When Au on the Hf site (AuHf) in HfZrO4 in Pc (polar orthorhombic phase, Hf and Zr in alternate (001) planes, charge 0, spin 1/2, about C1 symmetry, nucleus: Au with 5 O at 2.00 to 2.20 Å, part of the defect, 2.2 Å from the atom with the most spin) is calculated with DFT-HSE06 (remark: transition-metal guests' couplings missed their lab check; the orbital term is left out, and may be large), the A_iso(¹⁹⁷Au) is 14.6 MHz and the b(¹⁹⁷Au) (A∥ = A_iso + 2b) is 15.9 MHz.
When Au on Al's site in wurtzite AlN in P63mc (charge +2, spin 1, about C3v symmetry, nucleus: Au with 4 N at 2.07 to 2.10 Å, part of the defect, 2.09 Å from the atom with the most spin) is calculated with DFT-HSE06 (remark: transition-metal guests' couplings missed their lab check; the orbital term is left out, and may be large), the A_iso(¹⁹⁷Au) is -99.6 MHz and the b(¹⁹⁷Au) (A∥ = A_iso + 2b) is -14.5 MHz.
When Au on the Al site (AuAl) in α-Al2O3 in R-3c (charge +1, spin 1/2, about C1 symmetry, nucleus: Au with 6 O at 1.97 to 2.16 Å, part of the defect and with the most spin) is calculated with DFT-HSE06 (remark: transition-metal guests' couplings missed their lab check; the orbital term is left out, and may be large), the A_iso(¹⁹⁷Au) is -106 MHz and the b(¹⁹⁷Au) (A∥ = A_iso + 2b) is 19.3 MHz.
We ran PBEsol on HSE06 geometries on Au on Si's site next to interstitial Mn in diamond cubic Si in Fd-3m (charge -1, spin 5/2, about C3v symmetry, nucleus: Au with 4 Si at 2.33 to 2.43 Å and 1 Mn at 2.52 Å, part of the defect, 2.52 Å from the atom with the most spin) (remark: transition-metal guests' couplings missed their lab check; not a gapped ground state in this method; sensitive to the k-mesh) and found that its A_iso(¹⁹⁷Au) is 5.13 MHz and its b(¹⁹⁷Au) (A∥ = A_iso + 2b) is -0.60 MHz.
When an interstitial Au atom (Au_i) in GaN (charge +2, spin 1/2, about Cs symmetry, nucleus: Au with 2 N at 1.90 to 2.08 Å and 2 Ga at 2.33 to 2.42 Å, part of the defect, 1.9 Å from the atom with the most spin) is calculated with DFT-HSE06 (remark: transition-metal guests' couplings missed their lab check; the orbital term is left out, and may be large), the A_iso(¹⁹⁷Au) is -66.5 MHz and the b(¹⁹⁷Au) (A∥ = A_iso + 2b) is -5.52 MHz.